{"compound": "tetragonal Ti2ReB2", "space_group": "P4/mbm", "system": "structure optimized with r2SCAN", "method": "DFT (PBEsol)", "⟨v_F⟩ [×10⁵ m/s]": 5.67}
{"compound": "tetragonal SrNiSn3", "space_group": "I4mm", "system": "structure optimized with r2SCAN", "method": "r2SCAN + spin-orbit coupling", "⟨v_F⟩ [×10⁵ m/s]": 7.15}
{"compound": "orthorhombic LaSn", "space_group": "Cmcm", "system": "r²SCAN geometry, c < a < b setting", "method": "DFT (PBEsol)", "⟨v_F⟩ [×10⁵ m/s]": 3.65}
{"compound": "Nb4NiSi", "space_group": "P4/mcc", "system": "r2SCAN structure", "method": "DFT (PBEsol)", "⟨v_F⟩ [×10⁵ m/s]": 2.35}